Simulation summary

formula & space group & system & theory & result \\
\hline
Al$_{6}$CrFe$_{4}$ & Immm & - & mBEEF & N(E) within ~0.4 eV of E$_{F}$ 0.499 states/eV per atom; spin polarisation of the electronic states near the Fermi level -26.86 %; largest atomic spin magnetic moment 3.243 μB \\
MgV2O4 & I41/amd & Cd substituting for V, 1 in 8 & r2SCAN+rVV10 & N(E) within ~0.4 eV of E$_{F}$ 0.355 states/eV per atom; spin polarisation of the electronic states near the Fermi level 8.30 %; largest atomic spin magnetic moment 1.578 μB \\
Al$_{6}$Cu$_{3}$Ru & P3m1 & tin substitutional on aluminum (Sn$_\text{Al}$) (site 3 of 6), 1 out of 24 & HSEsol & N(E) within ~0.4 eV of E$_{F}$ 0.168 states/eV per atom \\
Mn$_{3}$SiTi$_{2}$ & P6$_{3}$/mmc & - & HSE06 hybrid DFT & N(E) within ~0.4 eV of E$_{F}$ 0.622 states/eV per atom \\
Ag$_{4}$Sc$_{5}$Tl & P4/mmm & - & vdW-DF2 & N(E) within ~0.4 eV of E$_{F}$ 1.181 states/eV per atom \\
Si$_{6}$Ti$_{9}$V & P312 & neutral titanium self-interstitial (Ti$_\text{i}$), supercell of 32 atoms & HSE12s & N(E) within ~0.4 eV of E$_{F}$ 0.464 states/eV per atom \\
AsP$_{2}$Sb$_{3}$Sc$_{6}$ & C2/m & neutral antimony monovacancy (V$_\text{Sb}$) (site 1 of 2), supercell of 36 atoms & HSE06 hybrid DFT & N(E) within ~0.4 eV of E$_{F}$ 0.240 states/eV per atom \\
Nb2VMo & F-43m & neutral Mo-on-Nb antisite (next to 4 Mo and 4 Nb), 32-atom cell & r2SCAN meta-GGA & N(E) within ~0.4 eV of E$_{F}$ 1.138 states/eV per atom \\
Ni$_{7}$V & P$\bar{6}$m2 & - & optB88-vdW & N(E) within ~0.4 eV of E$_{F}$ 1.586 states/eV per atom \\
Ge$_{2}$Ir$_{3}$Sc$_{3}$Si & P31m & - & TPSS & N(E) within ~0.4 eV of E$_{F}$ 0.336 states/eV per atom \\
Ag$_{6}$Co$_{2}$TiZr$_{7}$ & I4mm & - & DFT (PBEsol) & N(E) within ~0.4 eV of E$_{F}$ 1.020 states/eV per atom; spin polarisation of the electronic states near the Fermi level 1.21 %; largest atomic spin magnetic moment 0.632 μB; mixing enthalpy with respect to P4/mmm Ti$_{4}$CoAg$_{3}$ and P4/mmm Zr$_{4}$CoAg$_{3}$ -5.155 meV atom⁻¹ \\
C$_{4}$Ta$_{3}$W & C2/m & - & v2-sregTM & N(E) within ~0.4 eV of E$_{F}$ 0.347 states/eV per atom \\
Mn & P63/mmc & neutral Mn interstitial, 36-atom cell & DFT (PBEsol) & N(E) within ~0.4 eV of E$_{F}$ 1.241 states/eV per atom \\
CuRh$_{3}$Y$_{2}$ & R$\bar{3}$m & silver substitutional on copper (Ag$_\text{Cu}$), 1 out of 4 & optB88-vdW & N(E) within ~0.4 eV of E$_{F}$ 0.750 states/eV per atom \\
MnNbPd$_{2}$ & P4/mmm & - & DFT (PBEsol) & N(E) within ~0.4 eV of E$_{F}$ 0.516 states/eV per atom; spin polarisation of the electronic states near the Fermi level -67.81 %; largest atomic spin magnetic moment 2.625 μB \\
InMg$_{2}$PtSr & I4mm & - & r2SCAN+SOC & N(E) within ~0.4 eV of E$_{F}$ 0.502 states/eV per atom \\
CuPt & I4$_{1}$/amd & neutral platinum monovacancy (V$_\text{Pt}$), supercell of 32 atoms & r2SCAN meta-GGA & N(E) within ~0.4 eV of E$_{F}$ 0.775 states/eV per atom \\
CuGa$_{2}$LaPt$_{4}$ & R$\bar{3}$m & - & HSE06 hybrid DFT & N(E) within ~0.4 eV of E$_{F}$ 0.344 states/eV per atom \\
In$_{2}$YZn & P4/mmm & - & WC & N(E) within ~0.4 eV of E$_{F}$ 0.385 states/eV per atom \\
alpha-MoB2 & P6/mmm & Pd substituting for Mo, 4.17% Pd & DFT (PBEsol) & N(E) within ~0.4 eV of E$_{F}$ 0.435 states/eV per atom \\
Cu$_{4}$LaP$_{3}$ & P4/mmm & arsenic substitutional on phosphorus (As$_\text{P}$) (4-fold site), 1 out of 12 & DFT-LDA & N(E) within ~0.4 eV of E$_{F}$ 0.357 states/eV per atom \\
Mg2Pt3Pd2 & C2/m & - & MGGAC & N(E) within ~0.4 eV of E$_{F}$ 0.558 states/eV per atom \\
SnS (tin monosulfide) & Amm2 & - & DFT-LDA & N(E) within ~0.4 eV of E$_{F}$ 0.068 states/eV per atom \\
monoclinic barium iridate & C2/m & tin substitutional on iridium (Sn$_\text{Ir}$) (site 2 of 4), 1 out of 6 & r2SCAN+rVV10 & N(E) within ~0.4 eV of E$_{F}$ 0.326 states/eV per atom; spin polarisation of the electronic states near the Fermi level -38.50 %; total spin moment m$_{s}$ of the cell 2.999 μB; largest atomic spin magnetic moment 0.435 μB \\